amorphous In-Ga-Zn oxide (In:Ga:Zn = 3:2:1), In atom (bonded to 5 O and 1 H; to 5 O without the defect; 2.01 Å from the defect) at an O vacancy holding one H (charge +1; as H on metal; the missing O was bonded to 2 In, 1 Ga and 1 Zn; nearest metals In at 2.0 Å, In at 2.1 Å, Ga at 2.7 Å, Zn at 2.9 Å and Zn at 3.0 Å) / r2SCAN (remark: not checked against measurements; a learned potential made the glass; without the cell's charged background, about 0.2 eV higher per unit of positive charge; with the core hole its sign may differ) / initial-state In 1s core-level binding energy shift relative to the In average in the defect-free film: 0.19 eV / initial-state In 1s core-level binding energy shift relative to the same atom in the defect-free structure: 0.03 eV
a-InZnO (In:Zn = 5:1), In atom (bonded to 6 O; 2.62 Å from the defect) at interstitial H (charge +1; as a hydroxyl; nearest metals In at 2.6 Å, In at 2.6 Å, In at 2.6 Å, In at 2.8 Å and Zn at 2.8 Å) / r2SCAN (remark: not checked against measurements; a learned potential made the glass; includes a lasting rearrangement of the glass; without the cell's charged background, about 0.2 eV higher per unit of positive charge; with the core hole its sign may differ) / initial-state In 1s core-level binding energy shift relative to the In average in the defect-free film: 0.04 eV / initial-state In 1s core-level binding energy shift relative to the same atom in the defect-free structure: -0.12 eV
amorphous 2:3:1 indium-gallium-zinc oxide, In atom (bonded to 5 O; to 6 O without the defect; 3.30 Å from the defect) at interstitial H (charge -1; as H on metal; nearest metals In at 1.9 Å, In at 2.0 Å, Ga at 2.7 Å, In at 3.1 Å and Zn at 3.2 Å) / r2SCAN (remark: not checked against measurements; a learned potential made the glass; usually not the lowest form at this charge; includes a lasting rearrangement of the glass; without the cell's charged background, about 0.2 eV higher per unit of positive charge; with the core hole its sign may differ) / initial-state In 1s core-level binding energy shift relative to the In average in the defect-free film: 0.00 eV / initial-state In 1s core-level binding energy shift relative to the same atom in the defect-free structure: -0.23 eV
amorphous 10:1:1 indium-gallium-zinc oxide, In atom (bonded to 6 O; 3.57 Å from the defect) at an O vacancy with one H 3.3 Å away (charge -1; as H on metal; the missing O was bonded to 2 Ga and 1 Zn; the metals nearest to the vacant site are Ga at 1.6 Å, In at 2.0 Å, Ga at 2.2 Å, Zn at 3.3 Å and In at 3.7 Å) / r2SCAN (remark: not checked against measurements; a learned potential made the glass; it may ionize in a larger cell; metals trap two of the electrons, and in HSE06 such forms are almost never as stable as charge +1; includes a lasting rearrangement of the glass; without the cell's charged background, about 0.2 eV higher per unit of positive charge; with the core hole its sign may differ) / initial-state In 1s core-level binding energy shift relative to the In average in the defect-free film: -0.31 eV / initial-state In 1s core-level binding energy shift relative to the same atom in the defect-free structure: -0.07 eV
amorphous 4:1:1 indium-gallium-zinc oxide, In atom (bonded to 6 O; 3.60 Å from the defect) at an O vacancy (charge +2; the missing O was bonded to 4 In; nearest metals In at 2.2 Å, In at 2.5 Å, In at 2.5 Å, In at 2.6 Å and In at 3.1 Å) / r2SCAN (remark: not checked against measurements; a learned potential made the glass; without the cell's charged background, about 0.2 eV higher per unit of positive charge; with the core hole its sign may differ) / initial-state In 1s core-level binding energy shift relative to the In average in the defect-free film: 0.31 eV / initial-state In 1s core-level binding energy shift relative to the same atom in the defect-free structure: 0.25 eV
amorphous 5:1:6 indium-gallium-zinc oxide, In atom (bonded to 5 O; to 6 O without the defect; 3.14 Å from the defect) at interstitial H (charge -1; as H on metal; nearest metals Zn at 1.7 Å, Zn at 1.9 Å, In at 2.3 Å, Zn at 2.5 Å and Zn at 3.1 Å) / r2SCAN (remark: not checked against measurements; a learned potential made the glass; usually not the lowest form at this charge; includes a lasting rearrangement of the glass; without the cell's charged background, about 0.2 eV higher per unit of positive charge; with the core hole its sign may differ) / initial-state In 1s core-level binding energy shift relative to the In average in the defect-free film: -0.22 eV / initial-state In 1s core-level binding energy shift relative to the same atom in the defect-free structure: -0.12 eV